DFT results

## BHF2 adsorbed on the Rh (100) facet
rev-vdW-DF2 results
remark: some starts fell apart, so it may be short-lived
r_max(F–B), adsorbate-internal bonds: 1.33 Å
boron–hydrogen bond length in the adsorbate: 1.20 Å